DFT results

baddeleyite (ZrO2), Ta–vacancy complex (Ta_Zr–V_O), charge -1, on the O site with 4 Zr at 2.15 to 2.27 Å, atom: Ta with 6 O at 2.01 to 2.22 Å, part of the defect | HSE06 ΔSCF on r²SCAN geometries (remark: such values missed their lab check, which had only other elements; the frozen core may make Ta's shifts 10 to 20% too large) | Ta 4f BE shift referenced to the tantalum-on-zirconium defect with charge +1: -3.61 eV